Simulation summary

| Crystal | Space group | System | Functional | Remark | Voronoi atomic spin population ρ [electrons] |
|---|---|---|---|---|---|
| monoclinic HfO2 | P21/c | Ca on Hf's site next to Nb on Hf's site, charge 0, spin 1/2, about C1 symmetry, nucleus: Hf with 7 O at 2.04 to 2.22 Å, 2.21 Å from the atom with the most spin | PBEsol on HSE06 geometries | this charge is never the stable one | -0.009 |
| 4H-SiC | - | Pt interstitial, 4H polytype, charge -1, spin 1/2, about C1 symmetry, nucleus: Si with 2 C at 1.81 to 1.85 Å, 1 Pt at 2.13 Å and 2 Si at 2.54 to 2.57 Å, with the most spin | r2SCAN on HSE06 geometries | - | 0.329 |
| monoclinic ZrO₂ | P2₁/c, no. 14 | Y–H complex (Y_Zr–Hᵢ), charge -1, spin 1/2, about C1 symmetry, nucleus: Y with 7 O at 2.16 to 2.36 Å, part of the defect, 4.25 Å from the atom with the most spin | r2SCAN on HSE06 geometries | this charge is never the stable one | 0.000 |
| ordered Hf₀.₅Zr₀.₅O₂ | Pc, no. 7 | N–Sc complex (N_O–Sc_Hf), polar orthorhombic phase, Hf and Zr in alternate (001) planes, charge +3, spin 1/2, on the O site with 2 Hf and 1 Zr at a mean 2.11 Å, about C1 symmetry, nucleus: Sc with 6 O at 1.96 to 2.25 Å and 1 N at 2.29 Å, part of the defect, 2.29 Å from the atom with the most spin | DD-PBE0 on HSE06 geometries | - | 0.013 |